- orthorhombic PbMgSeTe (No. 31): DFT (PBEsol) CBM effective mass 0.20 m_e